DFT results

crystal; symmetry; functional; remark; result
YTiNb; P2_1/m; r²SCAN; -; "maximum local magnetic moment 0.71 Bohr magnetons; μ0M 0.01 T; absolute DOS spin polarization at EF 4 %"
Rb2PdCr2Te4; P4_2/nnm; r2SCAN+rVV10; -; "maximum local magnetic moment 3.41 Bohr magnetons; μ0M 0.25 T; absolute DOS spin polarization at EF 100 %; energy by which FM order is favored over the best competing order 15 meV per magnetic atom"
V2Be17; R-3m; r²SCAN; -; "maximum local magnetic moment 1.26 Bohr magnetons; μ0M 0.00 T; absolute DOS spin polarization at EF 0.00 %; energy by which FM order is favored over the best competing order -78 meV per magnetic atom"
CaZr5C3; P-3m1; r²SCAN; the magnetic order is undecided; "maximum local magnetic moment 0.13 Bohr magnetons; μ0M 0.02 T; absolute DOS spin polarization at EF 10 %"
HfTi2Cr3Ge3; Pnma; r²SCAN; -; "maximum local magnetic moment 2.78 Bohr magnetons; μ0M 0.00 T; absolute DOS spin polarization at EF 0.00 %"
TiCrGe; Pnma; r²SCAN; -; "maximum local magnetic moment 2.64 Bohr magnetons; μ0M 0.00 T; absolute DOS spin polarization at EF 0.00 %; energy by which FM order is favored over the best competing order -264.5 meV per magnetic atom"
Ba3Fe2Sc2P2O5; I4/mmm; r²SCAN; -; "maximum local magnetic moment 2.81 Bohr magnetons; μ0M 0.00 T; energy by which FM order is favored over the best competing order -413 meV per magnetic atom"
PtAu2CrO6; Pc; r2SCAN+U; the magnetic order is undecided; "maximum local magnetic moment 2.14 Bohr magnetons; μ0M 0.20 T; absolute DOS spin polarization at EF 74 %; energy by which FM order is favored over the best competing order 0.0 meV per magnetic atom"
RuTa2O7; P2_1/c; r2SCAN+rVV10; -; "maximum local magnetic moment 0.94 Bohr magnetons; μ0M 0.00 T; energy by which FM order is favored over the best competing order -68 meV per magnetic atom"
Fe7Co8Sn; R-3m; r²SCAN; -; "maximum local magnetic moment 3.14 Bohr magnetons; μ0M 2.15 T; absolute DOS spin polarization at EF 14 %; energy by which FM order is favored over the best competing order 19 meV per magnetic atom"
Ba2SrTi2S6; I4/mmm; HSE06; -; "maximum local magnetic moment 0.75 Bohr magnetons; μ0M 0.00 T; energy by which FM order is favored over the best competing order -22 meV per magnetic atom"
LiNi3(PO4)2; P-1; r2SCAN+U; -; "maximum local magnetic moment 1.71 Bohr magnetons; μ0M 0.00 T; energy by which FM order is favored over the best competing order -3.3 meV per magnetic atom"
La2TiWS6; P4/mcc; r2SCAN+rVV10; -; "maximum local magnetic moment 1.27 Bohr magnetons; μ0M 0.00 T; absolute DOS spin polarization at EF 0.00 %"
BaYNiO4; C2/m; HSE06; the magnetic order is undecided; "maximum local magnetic moment 1.58 Bohr magnetons; μ0M 0.00 T; energy by which FM order is favored over the best competing order -1 meV per magnetic atom"
Ti2AuZnSb3; Cm; r2SCAN+rVV10; -; "maximum local magnetic moment 0.67 Bohr magnetons; μ0M 0.00 T; absolute DOS spin polarization at EF 0.00 %; energy by which FM order is favored over the best competing order -36 meV per magnetic atom"
Li9Al13Cr6O30; P2/m; r2SCAN+U; -; "maximum local magnetic moment 2.82 Bohr magnetons; energy by which FM order is favored over the best competing order -381 meV per magnetic atom"